Ge2NbTi (#65), (010) surface, 4.7 Å film; DFT (PBE) (remark: doubtful: it includes the strain energy of another functional's geometry); E_surf 0.98 J m-2
CIrS4 (#14), (010) surface, 5.7 Å film; WC (remark: doubtful: it includes the strain energy of another functional's geometry); E_surf 0.65 J m-2
CSZr2 MAX phase, (11-20) surface, 5.1 Å film; PET-OMat-S (machine-learned potential); E_surf 2.06 J m-2
Co6Ge6Nb (#191), (10-11) surface, 3.7 Å film; PET-OMat-S (machine-learned potential); E_surf 1.31 J m-2
MoMn (Cmmm), (100) surface, 6.2 Å film; DFT (PBE); E_surf 2.52 J m-2
NiSi2Ti (#31), (100) surface, 7.6 Å film; DFT-LDA (remark: doubtful: it includes the strain energy of another functional's geometry); E_surf 1.75 J m-2
NiPtSi2 (#31), (100) surface, 5.2 Å film; DFT (PBEsol); E_surf 1.85 J m-2
TaNb2CN2 (Imm2), (010) surface, 6.6 Å film; DFT (PBEsol); E_surf 1.73 J m-2